Computed values

1. ordered PdGe$_{0.5}$Si$_{0.5}$(100) surface (No. 31), film 5.2 angstroms in thickness: DFT (PBE) mean distance to the nearest neighbour 2.438 Å, distance between the film's outermost nuclei 3.338 Å, shortest distance between two atoms 2.394 Å
2. MnP-type platinum silicide(001) surface, film 11.8 angstroms in thickness: DFT (PBEsol) mean distance to the nearest neighbour 2.404 Å, distance between the film's outermost nuclei 10.81 Å, shortest distance between two atoms 2.367 Å